DFT results

Q: What does a learned potential, harmonic, on a structure that the potential relaxed and DFT didn't give for ScBSe3 [C2/m] (element: B)?
A: The lowest optical phonon at Γ (negative if imaginary) by a learned potential is 59 cm⁻¹, the highest phonon at Γ without the LO shift by a learned potential is 704 cm⁻¹, the lowest phonon among the waves that double the cell (negative if imaginary) by a learned potential is 18 cm⁻¹, the most imaginary phonon (negative, or 0 if there is none) by a learned potential is 0 cm⁻¹, the top of the phonon spectrum by a learned potential is 748 cm⁻¹ and the mean phonon frequency by a learned potential is 247 cm⁻¹.

Task: estimate the HSE06 result for ZnAlSbSe [Pmn21, orthorhombic].
Answer: volume 26.3 Å³/atom

Q: What does PBEsol give for InBi [P4/nmm, tetragonal]?
A: The product of λ and the phonons' mean square energy is 24 meV² and the logarithmic mean energy of the phonons that couple is 5.9 meV.

Q: What does r²SCAN, averaged at 300 K give for Mg2RuH6 [Fm-3m, cubic]?
A: The mean hole mass is 8.69 mₑ.